rhombohedral AlGa2Ni4Y [R-3m, rhombohedral]; GGA-PBEsol; DOS within ~0.2 eV of E_F 0.484 states/eV per atom
(10-10) trigonal MgO6Sc2Sn surface [P-3m1, trigonal], 11.6 Å film; LDA; conduction band minimum below the vacuum level 4.20 eV
trigonal BiCs2F6 [P-3m1, trigonal], V_Cs[0] defect, 27-atom cell, from the pure elements; GGA-PBEsol (remark: doubtful: a missing or small moment may come from starting with too little spin, or none); ΔE_f 4.64 eV
triclinic AgCu3In [P-1, triclinic], V_In[0] defect, 30-atom cell; r2SCAN+SOC; DOS within ~0.4 eV of E_F 0.310 states/eV per atom
(100) tetragonal CaCl2I2Rb2 surface [I4/mmm, tetragonal], 10.6 Å film; r²SCAN; ionization energy 5.79 eV
(11-20) rhombohedral Ge2HfO6Ti surface [R3m, rhombohedral], 11.2 Å film; HSE06; computed minimum direct band gap 2.466 eV
rhombohedral C4NbTa2W [R3m, rhombohedral]; r²SCAN; computed VBM–CBM gap 0.00 eV
cubic Mo7Nb9 [Pm-3m, cubic], Ta_Nb defect (next to 8 Nb), 1 in 18; HSE06; DOS within ~0.4 eV of E_F 0.637 states/eV per atom
cubic C6Mn23 [Fm-3m, cubic]; r²SCAN (remark: doubtful); DOS within ~0.4 eV of E_F 0.700 states/eV per atom; spin polarization near the Fermi level 6.16 %; maximum local spin moment 3.490 Bohr magnetons
(100) tetragonal CuNiRhTa surface [I-4m2, tetragonal], 3.8 Å film; GGA-PBEsol; DOS within ~0.2 eV of E_F 1.020 states/eV per atom
BaNi3Ge2 [P63/mmc]; r²SCAN; DOS within ~0.4 eV of E_F 0.611 states/eV per atom
tetragonal CuIr3 [P4/mmm, tetragonal]; HSE06; bulk modulus 298 GPa
(10-10) hexagonal BiKSr surface [P6_3/mmc, hexagonal], 15.3 Å film; r²SCAN (remark: doubtful); vacuum work function 3.56 eV
HfPt3Se6Te2 [P3m1], neutral Pt vacancy (site 3 of 3), 36-atom cell; HSE06+D3(BJ); DOS within ~0.4 eV of E_F 0.264 states/eV per atom
(100) orthorhombic STe4Zn5 surface [Imm2, orthorhombic], 4.2 Å film; LDA (remark: doubtful: it includes the strain energy of another functional's geometry); γ_surf 0.35 J m⁻²
rhombohedral F3Li2MoNaO3 [R3, rhombohedral]; LDA; single-crystal elastic constant C33 115.9 GPa; single-crystal elastic constant C44 34.82 GPa; maximum zone-centre vibrational frequency of the computational cell 916.0 cm^-1; mixing energy relative to Na3MoO3F3 and Li3MoO3F3 in the R3 structure -1.550 meV per atom; ν (Hill average) 0.269; v_L (polycrystal) 5.497 km s⁻¹
tetragonal In2MgPo4 [I-42m, tetragonal]; PET-MAD-S 1.6 (machine-learned potential); bulk modulus 22 GPa
Ba2SeTe [Pmmn]; GGA-PBEsol; E_f -1.92 eV/atom
(100) orthorhombic CoScZr2 surface [Pnma, orthorhombic], 9.2 Å film; PET-OMAD-S (machine-learned potential); γ_surf 1.83 J m⁻²
monoclinic Cd5Se7Zn2 [Cm, monoclinic], P_Se defect (site 1 of 7), 1 in 21; N12 (remark: doubtful: it includes the strain energy of another functional's geometry); energy of substitution 1.99 eV
SrIn5 [P6/mmm], neutral Sr vacancy, 36-atom cell; GGA-PBEsol (remark: doubtful); DOS within ~0.4 eV of E_F 0.506 states/eV per atom
AgZnCdTlS4 [I-4]; SOGGA; electron effective mass 0.05 mₑ
beta-copper(II) orthovanadate, Cl_O defect (site 2 of 4), 1 in 16; r²SCAN (remark: not the ground state); a-axis lattice constant 6.283 Å; cell length b 8.064 Å; c-axis length 6.700 Å; average nearest-neighbor distance at the 3-coordinate dopant site 2.302 Å; per-atom volume change ΔV/V_0 6.549 %
hexagonal Ru3Ta [P6_3/mmc, hexagonal], V_Ta[0] defect, 24-atom cell, Ru-rich; r²SCAN; ΔE_f 3.02 eV
β-tungsten diphosphide, C_P defect (5-fold site), 12.5% C; HSE06; DOS within ~0.4 eV of E_F 0.185 states/eV per atom
rhombohedral Ag3Co3Cu2 [R3m, rhombohedral]; PET-OMat-S (machine-learned potential); E_f 0.24 eV/atom
(110) full-Heusler AuBa2Sb surface, 5.7 Å film; HSE06; conduction band minimum below the vacuum level 2.31 eV
(010) orthorhombic AgCu3Ru2 surface [Amm2, orthorhombic], 7.5 Å film; HSE06; computed VBM–CBM gap 0.00 eV
NiCu7Zn4 [P-1], neutral Zn vacancy (site 2 of 2), 24-atom cell, from the pure elements; r²SCAN; ΔE_f 1.27 eV
(11-20) hexagonal PdSrTe surface [P-6m2, hexagonal], 6.9 Å film; GGA-PBEsol; γ_surf 0.78 J m⁻²
(100) tetragonal CuNb6Ni surface [I4/mmm, tetragonal], 11.6 Å film; N12 (remark: doubtful: it includes the strain energy of another functional's geometry); γ_surf 2.33 J m⁻²
tetragonal FS2SnSr [P4/nmm, tetragonal], S_Sn[0] defect, 40-atom cell; HSE06; DOS within ~0.4 eV of E_F 0.175 states/eV per atom